[r2SCAN+rVV10//rev-vdW-DF2] MoF6(g) + 3 H2(g) → Mo(s) + 6 HF(g) (remark: this method missed its lab check, putting depositions too far uphill): reaction energy without zero-point or thermal corrections = 1.54 eV, Gibbs free energy change at 200 °C for gaseous reactants and products each at 1 bar = 0.34 eV, Gibbs free energy change at 300 °C for gaseous reactants and products each at 1 bar = 0.01 eV, Gibbs free energy change at 400 °C for gaseous reactants and products each at 1 bar = -0.31 eV
[optB88-vdW//rev-vdW-DF2] reaction Rh(EtCp)(chd)(g) + 9/2 CH3CH(CH3)OH(g) → Rh(s) + 9/2 CH3C(CH3)O(g) + 13/2 C2H4(g), chd: 1,3-cyclohexadiene (remark: this method missed its lab check, putting depositions too far uphill): reaction energy without zero-point or thermal corrections = 4.44 eV, Gibbs free energy change at 200 °C for gaseous reactants and products each at 1 bar = -1.09 eV, Gibbs free energy change at 300 °C for gaseous reactants and products each at 1 bar = -2.11 eV, Gibbs free energy change at 400 °C for gaseous reactants and products each at 1 bar = -3.11 eV
[r2SCAN+rVV10//rev-vdW-DF2] reaction Ru(dmbd)(CO)3(g) + 6 HCOOH(g) → Ru(s) + 15 CO(g) + 11 H2(g), dmbd: 2,3-dimethylbutadiene (remark: this method missed its lab check, putting depositions too far uphill): reaction energy without zero-point or thermal corrections = 19.89 eV, Gibbs free energy change at 200 °C for gaseous reactants and products each at 1 bar = 4.42 eV, Gibbs free energy change at 300 °C for gaseous reactants and products each at 1 bar = 1.81 eV, Gibbs free energy change at 400 °C for gaseous reactants and products each at 1 bar = -0.80 eV
[rev-vdW-DF2] reaction Ir(EtCp)(cod)(g) + 9/2 H2(g) → Ir(s) + 15/2 C2H4(g), cod: 1,5-cyclooctadiene (remark: this method missed its lab check, putting depositions too far uphill): reaction energy without zero-point or thermal corrections = 2.27 eV, Gibbs free energy change at 200 °C for gaseous reactants and products each at 1 bar = -0.09 eV, Gibbs free energy change at 300 °C for gaseous reactants and products each at 1 bar = -0.65 eV, Gibbs free energy change at 400 °C for gaseous reactants and products each at 1 bar = -1.18 eV